{"formula": "Co₄Nb₃B₇", "sg": "No. 63", "case": "(113)-oriented surface", "xc": "r2SCAN", "meta-GGA (r2SCAN) adsorption energy for *H [eV]": -0.60, "E_ads of OH (r2SCAN) [eV]": -1.304, "E_ads(H) − E_ads(OH) (r²SCAN) [eV]": 0.70}
{"formula": "Fe₂B₇", "sg": "No. 55", "case": "(010)-oriented surface", "xc": "r2SCAN", "meta-GGA (r2SCAN) adsorption energy for *H [eV]": -1.17, "E_ads of CO (r2SCAN) [eV]": -1.72, "E_ads(H) − E_ads(CO) (r²SCAN) [eV]": 0.55}
{"formula": "Nd2ThSi4", "sg": "Immm", "case": "(001) surface", "xc": "r2SCAN", "meta-GGA (r2SCAN) adsorption energy for *H [eV]": -0.454}
{"formula": "L10 PdMn", "sg": "No. 123", "case": "(101)-oriented surface", "xc": "r2SCAN", "meta-GGA (r2SCAN) adsorption energy for *H [eV]": -0.43, "meta-GGA (r2SCAN) adsorption energy for *O [eV]": -0.51, "hydrogen adsorption energy minus oxygen adsorption energy with the r2SCAN meta-GGA functional [eV]": 0.08}
{"formula": "CoP", "sg": "Pnma", "case": "(011) surface", "xc": "r2SCAN", "meta-GGA (r2SCAN) adsorption energy for *H [eV]": -0.21, "meta-GGA (r2SCAN) adsorption energy for *O [eV]": 0.30, "hydrogen adsorption energy minus oxygen adsorption energy with the r2SCAN meta-GGA functional [eV]": -0.51}
{"formula": "CuSiSbTe", "sg": "No. 160", "case": "(0001)-oriented surface", "xc": "r2SCAN", "meta-GGA (r2SCAN) adsorption energy for *H [eV]": 0.26}
{"formula": "Tl₃Te₂", "sg": "No. 164", "case": "(10-11)-oriented surface", "xc": "r2SCAN", "meta-GGA (r2SCAN) adsorption energy for *H [eV]": 0.464}
{"formula": "orthorhombic SRO", "case": "(010)-oriented surface", "xc": "r2SCAN", "meta-GGA (r2SCAN) adsorption energy for *H [eV]": -0.915, "E_ads of CO (r2SCAN) [eV]": -2.11, "E_ads(H) − E_ads(CO) (r²SCAN) [eV]": 1.20}
{"formula": "AgCu2PTe4", "sg": "I-42m", "case": "(102) surface", "xc": "r2SCAN", "meta-GGA (r2SCAN) adsorption energy for *H [eV]": -0.39, "meta-GGA (r2SCAN) adsorption energy for *Cl [eV]": -0.38, "hydrogen adsorption energy minus chlorine adsorption energy with the r2SCAN meta-GGA functional [eV]": -0.01}
{"formula": "Zr3NbC2N2", "sg": "R-3m", "case": "(01-18) surface", "xc": "r2SCAN", "meta-GGA (r2SCAN) adsorption energy for *H [eV]": -0.19}
{"formula": "TaScC", "sg": "No. 164", "case": "(0001)-oriented surface, slab: large", "xc": "r2SCAN", "meta-GGA (r2SCAN) adsorption energy for *H [eV]": -1.521}
{"formula": "C40 tantalum disilicide", "case": "(10-11)-oriented surface, slab: large", "xc": "r2SCAN", "meta-GGA (r2SCAN) adsorption energy for *H [eV]": -0.15}
{"formula": "SnYGe", "sg": "No. 63", "case": "(010)-oriented surface", "xc": "r2SCAN", "meta-GGA (r2SCAN) adsorption energy for *H [eV]": -0.423, "E_ads of CO (r2SCAN) [eV]": -1.38, "E_ads(H) − E_ads(CO) (r²SCAN) [eV]": 0.96}
{"formula": "Sr2Cu3O5", "sg": "Cmmm", "case": "(111) surface", "xc": "r2SCAN", "meta-GGA (r2SCAN) adsorption energy for *H [eV]": -1.89}
{"formula": "Pd₂Ba₅", "sg": "No. 15", "case": "(100)-oriented surface", "xc": "r2SCAN", "meta-GGA (r2SCAN) adsorption energy for *H [eV]": -0.77, "meta-GGA (r2SCAN) adsorption energy for *O [eV]": -2.79, "hydrogen adsorption energy minus oxygen adsorption energy with the r2SCAN meta-GGA functional [eV]": 2.02}
{"formula": "CuGeAsTe", "sg": "No. 160", "case": "(0001)-oriented surface", "xc": "r2SCAN", "meta-GGA (r2SCAN) adsorption energy for *H [eV]": 0.22}
{"formula": "B2 ruthenium aluminide", "case": "(110)-oriented surface, slab: large", "xc": "r2SCAN", "meta-GGA (r2SCAN) adsorption energy for *H [eV]": -0.81, "E_ads of CO (r2SCAN) [eV]": -2.333, "E_ads(H) − E_ads(CO) (r²SCAN) [eV]": 1.52}
{"formula": "Ti2Ta2C3", "sg": "C2/m", "case": "(001) surface", "xc": "r2SCAN", "meta-GGA (r2SCAN) adsorption energy for *H [eV]": -1.32, "meta-GGA (r2SCAN) adsorption energy for *Cl [eV]": -3.22, "hydrogen adsorption energy minus chlorine adsorption energy with the r2SCAN meta-GGA functional [eV]": 1.90}
{"formula": "Zr₂PS₂", "sg": "No. 166", "case": "(0001)-oriented surface", "xc": "r2SCAN", "meta-GGA (r2SCAN) adsorption energy for *H [eV]": 0.65}
{"formula": "IrCo₂", "sg": "No. 8", "case": "(20-1)-oriented surface", "xc": "r2SCAN", "meta-GGA (r2SCAN) adsorption energy for *H [eV]": -0.709}
{"formula": "Rh₂NiHf", "sg": "No. 123", "case": "(111)-oriented surface", "xc": "r2SCAN", "meta-GGA (r2SCAN) adsorption energy for *H [eV]": -0.92, "E_ads of CO (r2SCAN) [eV]": -2.514, "E_ads(H) − E_ads(CO) (r²SCAN) [eV]": 1.59}
{"formula": "TlPd₁₅Th₄", "sg": "No. 123", "case": "(001)-oriented surface", "xc": "r2SCAN", "meta-GGA (r2SCAN) adsorption energy for *H [eV]": -0.273, "E_ads of CO (r2SCAN) [eV]": -1.26, "E_ads(H) − E_ads(CO) (r²SCAN) [eV]": 0.99}
{"formula": "GaZr₃C₂", "sg": "No. 194", "case": "(0001)-oriented surface", "xc": "r2SCAN", "meta-GGA (r2SCAN) adsorption energy for *H [eV]": -1.46}
{"formula": "Ti5NbRh6", "sg": "Immm", "case": "(123) surface", "xc": "r2SCAN", "meta-GGA (r2SCAN) adsorption energy for *H [eV]": -0.85, "E_ads of OH (r2SCAN) [eV]": -1.946, "E_ads(H) − E_ads(OH) (r²SCAN) [eV]": 1.09}